Computed values

HSE06 run on (1 1 0)-oriented Cu4OSe surface in #215, 6.6 Å film finished: theoretical E_g = 1.65 eV
rev-vdW-DF2 run on WMoS2Se2 in P-6m2, Sb substituting for Se, 1 in 8 finished: substitution energy E_sub = 2.15 eV
PBE run on (1 1 0)-oriented CoCuAl2 surface in #123, 4.0 Å film finished: vacuum work function = 4.66 eV
PBEsol run on CdPb in #166 finished: cell parameter a = 3.381 Å, length of lattice vector c = 15.87 Å, theoretical density = 10.14 g cm⁻³, average nearest-neighbor distance = 3.287 Å, shortest nearest-neighbor distance = 3.287 Å